Task: estimate the DFT (r2SCAN) result for ReNi23Si8 (P4/mmm, No. 123).
Answer: maximum local magnetic moment 0.46 Bohr magnetons, μ_0M_s 0.13 T and abs(P(E_F)) 36 %